| compound | case | method | remark | result |
|---|---|---|---|---|
| two-atom system of uncharged La and Bi in free space | lowest potential curve found, separated-atom asymptote set to zero | scalar-relativistic r2SCAN | not checked against measurements; r2SCAN's free La atom has a configuration that isn't the lowest in CCSD(T); lacks spin-orbit coupling, which matters here | interaction energy (1.2 Å apart) 175.6 eV; interaction energy (1.3 Å apart) 121.0 eV; interaction energy (1.4 Å apart) 84.51 eV; interaction energy (1.5 Å apart) 59.27 eV; interaction energy (1.6 Å apart) 41.35 eV; interaction energy (1.8 Å apart) 19.41 eV |
| two-atom system of uncharged Be and Sc in free space | lowest potential curve found, separated-atom asymptote set to zero | scalar-relativistic PBE0 | not checked against measurements | interaction energy (2.2 Å apart) -0.289 eV |
| an isolated pair of neutral Br and Bi atoms | lowest electronic state found, relative to the separate atoms | scalar-relativistic CCSD(T) | not checked against measurements | interaction energy (0.5 Å apart) 3462.7 eV; interaction energy (0.6 Å apart) 1882.9 eV; interaction energy (0.7 Å apart) 1106.4 eV; interaction energy (0.8 Å apart) 675.0 eV; interaction energy (0.9 Å apart) 418.5 eV; interaction energy (1 Å apart) 265.0 eV |
| an isolated pair of neutral Cu and Pd atoms | lowest electronic state found, relative to the separate atoms | scalar-relativistic Hartree-Fock | not checked against measurements | interaction energy (0.7 Å apart) 589.7 eV; interaction energy (0.8 Å apart) 348.6 eV; interaction energy (0.9 Å apart) 215.8 eV; interaction energy (1 Å apart) 136.3 eV; interaction energy (1.1 Å apart) 86.61 eV; interaction energy (1.2 Å apart) 55.52 eV |
| an isolated pair of neutral Li and B atoms | lowest electronic state found, relative to the separate atoms | scalar-relativistic LDA | not checked against measurements | interaction energy (1.2 Å apart) 2.954 eV; interaction energy (1.3 Å apart) 1.532 eV; interaction energy (1.4 Å apart) 0.493 eV; interaction energy (1.5 Å apart) -0.235 eV; interaction energy (1.6 Å apart) -0.722 eV; interaction energy (1.8 Å apart) -1.327 eV |
| an isolated pair of neutral Cl and Xe atoms | lowest electronic state found, relative to the separate atoms | scalar-relativistic r2SCAN | not checked against measurements | interaction energy (2 Å apart) 4.002 eV; interaction energy (2.2 Å apart) 1.611 eV; interaction energy (2.4 Å apart) 0.482 eV; interaction energy (2.6 Å apart) -0.002 eV; interaction energy (2.8 Å apart) -0.172 eV |
| two-atom system of uncharged F and Sr in free space | lowest potential curve found, separated-atom asymptote set to zero | scalar-relativistic CCSD(T) | not checked against measurements | interaction energy (1 Å apart) 50.18 eV; interaction energy (1.1 Å apart) 30.52 eV; interaction energy (1.2 Å apart) 18.29 eV; interaction energy (1.3 Å apart) 10.20 eV; interaction energy (1.4 Å apart) 4.645 eV; interaction energy (1.5 Å apart) 0.813 eV |
| two-atom system of uncharged Li and Ta in free space | lowest potential curve found, separated-atom asymptote set to zero | scalar-relativistic PBE0 | not checked against measurements; lacks spin-orbit coupling, which matters here | interaction energy (1.3 Å apart) 8.103 eV; interaction energy (1.4 Å apart) 5.560 eV; interaction energy (1.5 Å apart) 3.973 eV; interaction energy (1.6 Å apart) 2.949 eV; interaction energy (1.8 Å apart) 1.076 eV; interaction energy (2 Å apart) -0.082 eV |
| two-atom system of uncharged N and K in free space | lowest potential curve found, separated-atom asymptote set to zero | scalar-relativistic PBE0 | not checked against measurements | interaction energy (1.4 Å apart) 4.143 eV; interaction energy (1.5 Å apart) 2.970 eV; interaction energy (1.6 Å apart) 2.184 eV; interaction energy (1.8 Å apart) 0.514 eV; interaction energy (2 Å apart) -0.561 eV; interaction energy (2.2 Å apart) -0.951 eV |
| an isolated pair of neutral F and Hf atoms | lowest electronic state found, relative to the separate atoms | scalar-relativistic CCSD(T) | not checked against measurements; lacks spin-orbit coupling, which matters here | interaction energy (0.8 Å apart) 159.5 eV; interaction energy (0.9 Å apart) 92.60 eV; interaction energy (1 Å apart) 54.01 eV; interaction energy (1.1 Å apart) 30.57 eV; interaction energy (1.2 Å apart) 15.76 eV; interaction energy (1.3 Å apart) 6.281 eV |
| two-atom system of uncharged O and Ta in free space | lowest potential curve found, separated-atom asymptote set to zero | scalar-relativistic CCSD(T) | not checked against measurements; lacks spin-orbit coupling, which matters here | interaction energy (0.8 Å apart) 142.5 eV; interaction energy (0.9 Å apart) 79.29 eV; interaction energy (1 Å apart) 43.42 eV; interaction energy (1.1 Å apart) 21.97 eV; interaction energy (1.2 Å apart) 8.734 eV; interaction energy (1.3 Å apart) 0.649 eV |
| an isolated pair of neutral Rh and Lu atoms | lowest electronic state found, relative to the separate atoms | scalar-relativistic Hartree-Fock | not checked against measurements | interaction energy (0.8 Å apart) 611.3 eV; interaction energy (0.9 Å apart) 358.5 eV; interaction energy (1 Å apart) 213.6 eV; interaction energy (1.1 Å apart) 129.4 eV; interaction energy (1.2 Å apart) 79.01 eV; interaction energy (1.3 Å apart) 48.13 eV |
| two-atom system of uncharged C and Cl in free space | lowest potential curve found, separated-atom asymptote set to zero | scalar-relativistic PBE0 | not checked against measurements | interaction energy (0.8 Å apart) 67.58 eV; interaction energy (0.9 Å apart) 37.48 eV; interaction energy (1 Å apart) 19.21 eV; interaction energy (1.1 Å apart) 8.424 eV; interaction energy (1.2 Å apart) 2.192 eV; interaction energy (1.3 Å apart) -1.301 eV |
| two-atom system of uncharged H and O in free space | lowest potential curve found, separated-atom asymptote set to zero | scalar-relativistic PBE0 | not checked against measurements | interaction energy (0.05 Å apart) 1738.3 eV; interaction energy (0.07 Å apart) 1126.0 eV; interaction energy (0.1 Å apart) 690.8 eV; interaction energy (0.125 Å apart) 499.0 eV; interaction energy (0.15 Å apart) 376.3 eV; interaction energy (0.2 Å apart) 229.7 eV |
| two-atom system of uncharged Ag and Cs in free space | lowest potential curve found, separated-atom asymptote set to zero | scalar-relativistic MP2 | not checked against measurements | interaction energy (1 Å apart) 291.2 eV; interaction energy (1.1 Å apart) 184.3 eV; interaction energy (1.2 Å apart) 118.0 eV; interaction energy (1.3 Å apart) 76.66 eV; interaction energy (1.4 Å apart) 50.35 eV; interaction energy (1.5 Å apart) 33.25 eV |
| two-atom system of uncharged F and Bi in free space | lowest potential curve found, separated-atom asymptote set to zero | scalar-relativistic Hartree-Fock | not checked against measurements | interaction energy (0.6 Å apart) 663.0 eV; interaction energy (0.7 Å apart) 389.7 eV; interaction energy (0.8 Å apart) 239.6 eV |